Computed values

crystal, symmetry, system, functional, remark, strain normal to the (001) plane [%]
Th3Ge2, "P4/mbm, No. 127", "(001) biaxial strain, ε = -1.5%", r²SCAN, -, 1.397
Ca2ZnN2, "I4/mmm, No. 139", "(001) biaxial strain, ε = +2.4%", PBEsol, -, -0.809
KLaZr2O6, I-42m, -1.2% biaxial strain in the (001) plane, r²SCAN, -, 0.830
In2GaSb3, I-4m2, +2% biaxial strain in the (001) plane, PBE, -, -2.021
MgZnO2, "P-4m2, No. 115", "(001) biaxial strain, ε = -1%", LDA, -, 1.606
NbTeF2, "P4/mmm, No. 123", "(001) biaxial strain, ε = +1.2%", PBEsol, -, -0.184
LaYAl2O6, "I-42m, No. 121", "(001) biaxial strain, ε = +2.4%", PBEsol, -, -1.607
BeO, P42/mnm, +1% biaxial strain in the (001) plane, PBEsol, -, -0.477
CoNi3Al4, P4/mmm, -0.75% biaxial strain in the (001) plane, PBEsol, -, 1.096
tetragonal BaFe2As2, "I4/mmm, No. 139", "(001) biaxial strain, ε = -1.5%", PBE, doubtful, 2.000
YIn4N5, I4/m, +0.75% biaxial strain in the (001) plane, r²SCAN, -, -0.652
Pb2SSe, "P4/mmm, No. 123", "(001) biaxial strain, ε = +1.2%", PBE, -, -0.300
Cd3SeTe2, "I-4m2, No. 119", "(001) biaxial strain, ε = +1.6%", PBEsol, -, -2.303
Ba2TiSnO6, P4/mmm, -1.2% biaxial strain in the (001) plane, PBEsol, -, 0.815
Zn2SiO4-II, -, "(001) biaxial strain, ε = +1.5%", r²SCAN, -, -1.976
rutile SnO2, "P42/mnm, No. 136", "(001) biaxial strain, ε = -2%", PBE, -, 1.468
ScInSe3, I-4m2, -1.5% biaxial strain in the (001) plane, PBEsol, -, 0.773
InTe2, "P-3m1, No. 164", "(001) biaxial strain, ε = +1%", PBE, -, -1.140
tetragonal SiS2, "I-42d, No. 122", "(001) biaxial strain, ε = +1.6%", PBE, -, -1.524
WCu, P4/mmm, -3% biaxial strain in the (001) plane, PBEsol, -, 4.137
Pb2SnTiO6, "P4mm, No. 99", "(001) biaxial strain, ε = -3%", PBE, -, 13.37
HfO2, "P42/nmc, No. 137", "(001) biaxial strain, ε = +1.5%", PBEsol, -, -0.554
NiAu2O4, "I41/a, No. 88", "(001) biaxial strain, ε = +0.5%", PBE, -, -0.482
SbTe4, "P4/mcc, No. 124", "(001) biaxial strain, ε = -2.25%", PBE, -, 1.586
BaPbNb2O6, "P4mm, No. 99", "(001) biaxial strain, ε = +1%", PBEsol, -, -0.496
La2CoO4, "I4/mmm, No. 139", "(001) biaxial strain, ε = -2.4%", PBEsol, -, 2.090
PNbS4, "I-4, No. 82", "(001) biaxial strain, ε = -1%", PBEsol, -, 1.029
LaAgTi2O6, "P4/mmm, No. 123", "(001) biaxial strain, ε = +3.6%", PBE, -, -2.668
Fe2IrPd, "P4/mmm, No. 123", "(001) biaxial strain, ε = -1.6%", PBE, -, 1.746
Sc2InN3, "I4/mmm, No. 139", "(001) biaxial strain, ε = -1%", PBE, -, 0.798
TaWCo6, "P4/mmm, No. 123", "(001) biaxial strain, ε = -1.2%", PBEsol, -, 1.123
BaPbZr2O6, "P4/mmm, No. 123", "(001) biaxial strain, ε = -0.5%", PBE, -, 0.292